1. AgCuS6 (space group C2/m): rev-vdW-DF2 density of states within about 0.2 eV of the Fermi level 0.351 states/eV per atom
2. LiRhS2 (space group R-3m): PET-OMat-S (machine-learned potential) energy of formation -0.78 eV/atom